Formula & Space group & Case & Functional & Result \\
\hline
orthorhombic VW$_{2}$Al & Ama2 & (111) surface plane, outermost layer half a plane of Al, subsurface 2 W and, on the other side, outermost layer half a plane of Al, subsurface VW & r²SCAN & mean surface energy γ 3.14 J m-2; directionally averaged mean tensile surface stress f 3.8 N/m \\
cubic Y$_{3}$ZnN & Pm-3m & (210) surface plane, outermost layer Y$_{2}$N, subsurface YZn and, on the other side, outermost layer YZn, subsurface Y$_{2}$N & r²SCAN & mean surface energy γ 1.35 J m-2; directionally averaged mean tensile surface stress f 1.1 N/m \\
tetragonal Ta$_{4}$Rh$_{5}$Sb$_{5}$ & I-4 & (110) surface plane, outermost layer half a plane of Sb, subsurface Rh & r²SCAN & mean surface energy γ 1.60 J m-2; directionally averaged mean tensile surface stress f 1.6 N/m \\
YPd2GeSi & I4mm & (103) surface, ending in Pd over Si and, on the other side, ending in Pd over Ge & r²SCAN & mean surface energy γ 1.22 J m-2; directionally averaged mean tensile surface stress f 1.2 N/m \\
hexagonal Mn3Sn & P63/mmc & (10-11) surface, ending in 2 Mn over MnSn & r²SCAN & mean surface energy γ 1.30 J m-2; directionally averaged mean tensile surface stress f 0.5 N/m \\
orthorhombic Cd$_{3}$TeS$_{2}$ & Fdd2 & (132) surface plane, outermost layer Cd$_{3}$TeS$_{2}$, subsurface Cd$_{3}$TeS$_{2}$ & r2SCAN+rVV10 & mean surface energy γ 0.48 J m-2; directionally averaged mean tensile surface stress f 0.2 N/m \\
CaIn3Bi4 & C2/m & (20-1) surface, ending in In over Bi and, on the other side, ending in Bi over In & r2SCAN+rVV10 & mean surface energy γ 0.52 J m-2; directionally averaged mean tensile surface stress f 0.8 N/m \\
cubic ScCu$_{4}$In & F-43m & (110) surface plane, outermost layer 2 Cu, subsurface ScCu$_{2}$In and, on the other side, outermost layer ScCu$_{2}$In, subsurface 2 Cu & r²SCAN & mean surface energy γ 1.74 J m-2; directionally averaged mean tensile surface stress f 1.0 N/m \\
TbIrGe2 & Immm & (001) surface, ending in 2 Tb over 2 Ge and, on the other side, ending in 2 Ge over 2 Ir & r²SCAN & mean surface energy γ 1.36 J m-2; directionally averaged mean tensile surface stress f -0.1 N/m \\
CaTaO2N & Pmc21 & (100) surface, ending in CaO over O and, on the other side, ending in O over Ta & r²SCAN & mean surface energy γ 1.51 J m-2; position of filled surface states above the valence band edge 0.91 eV; directionally averaged mean tensile surface stress f 1.1 N/m \\
tetragonal Ca$_{2}$Zn$_{3}$Ga$_{4}$Ge & P-4m2 & (001) surface plane, outermost layer Zn, subsurface 2 Ga and, on the other side, outermost layer Ca, subsurface Ga & r²SCAN & mean surface energy γ 1.11 J m-2; directionally averaged mean tensile surface stress f -0.6 N/m \\
triclinic ordered Ge$_{0.4375}$Si$_{0.5625}$ & P1 & (120) surface plane, outermost layer Ge$_{3}$Si$_{5}$, subsurface Ge$_{4}$Si$_{4}$ and, on the other side, outermost layer Ge$_{4}$Si$_{4}$, subsurface Ge$_{3}$Si$_{5}$ & r²SCAN & mean surface energy γ 1.45 J m-2; directionally averaged mean tensile surface stress f 0.3 N/m \\
LaMgZn2 & Fm-3m & (100) surface, ending in LaMg over 2 Zn and, on the other side, ending in 2 Zn over LaMg & r²SCAN & mean surface energy γ 1.15 J m-2; directionally averaged mean tensile surface stress f 0.9 N/m \\
hexagonal MgZr$_{2}$C & P6$_{3}$/mmc & (10-11) surface plane, outermost layer Zr, subsurface C and, on the other side, outermost layer Mg, subsurface Zr and C & r²SCAN & mean surface energy γ 1.65 J m-2; directionally averaged mean tensile surface stress f 1.3 N/m \\
monoclinic indium metaphosphate & Cc & (31-2) surface plane, outermost layer InO$_{2}$, subsurface O and, on the other side, outermost layer O, subsurface O and O & r²SCAN & mean surface energy γ 1.18 J m-2; directionally averaged mean tensile surface stress f 0.1 N/m \\
tetragonal BaSr$_{3}$Ti$_{4}$O$_{12}$ & I4mm & (110) surface plane, outermost layer half a plane of O, subsurface Sr$_{2}$Ti$_{2}$O$_{2}$ and, on the other side, outermost layer half a plane of O, subsurface BaSrTi$_{2}$O$_{2}$ & r²SCAN & mean surface energy γ 1.28 J m-2; directionally averaged mean tensile surface stress f 0.6 N/m \\
monoclinic LuYO$_{3}$ & C2 & (110) surface plane, outermost layer O, subsurface YO and Y$_{2}$O and, on the other side, outermost layer YO$_{3}$, subsurface Lu$_{3}$O$_{3}$ & r²SCAN & mean surface energy γ 1.41 J m-2; position of filled surface states above the valence band edge 0.33 eV; energy separation of unfilled surface states below the conduction-band bottom 0.68 eV; directionally averaged mean tensile surface stress f 0.4 N/m \\
hexagonal Hf$_{5}$NiSn$_{3}$ & P6$_{3}$/mcm & (10-11) surface plane, outermost layer Sn, subsurface Hf and, on the other side, outermost layer Hf$_{2}$Ni, subsurface Sn & r²SCAN & mean surface energy γ 1.67 J m-2; directionally averaged mean tensile surface stress f 2.7 N/m \\
tetragonal Nb$_{2}$MoRh & P4/mmm & (001) surface plane, outermost layer Rh, subsurface Nb and, on the other side, outermost layer Nb, subsurface Mo & r²SCAN & mean surface energy γ 2.27 J m-2; directionally averaged mean tensile surface stress f 1.6 N/m \\
monoclinic Hg$_{2}$SnS$_{2}$Br$_{2}$ & P2$_{1}$/c & (001) surface plane, outermost layer S, subsurface Hg, Hg (out of HgBr$_{2}$) and S and, on the other side, outermost layer 2 Br (out of HgBr$_{2}$), subsurface Sn, S and Sn & r2SCAN+rVV10 & mean surface energy γ 0.31 J m-2; directionally averaged mean tensile surface stress f 0.3 N/m \\
cubic YMgCu$_{4}$ & F-43m & (111) surface plane, outermost layer 3 Cu, subsurface Mg and, on the other side, outermost layer Y, subsurface Cu & r²SCAN & mean surface energy γ 1.46 J m-2; directionally averaged mean tensile surface stress f 1.0 N/m \\
tetragonal ordered Sr$_{0.0625}$Ca$_{0.9375}$ & P4/mmm & (001) surface plane, outermost layer 2 Ca, subsurface 2 Ca, 2 Ca, 2 Ca, 2 Ca, 2 Ca and 2 Ca and, on the other side, outermost layer SrCa, subsurface 2 Ca & r²SCAN & mean surface energy γ 0.45 J m-2; directionally averaged mean tensile surface stress f 0.2 N/m \\
NdRh2B2C & I4/mmm, No. 139 & (001) slab, top layer NdC, then B and, on the other side, top layer B, then 2 Rh & r²SCAN & mean surface energy γ 1.95 J m-2; directionally averaged mean tensile surface stress f 1.4 N/m \\
tetragonal MgSnSb$_{2}$ & I-42d & (101) surface plane, outermost layer Sb, subsurface Mg, Sb and Sn and, on the other side, outermost layer Mg, subsurface Sb and Sn & r2SCAN+rVV10 & mean surface energy γ 0.71 J m-2; directionally averaged mean tensile surface stress f 1.1 N/m \\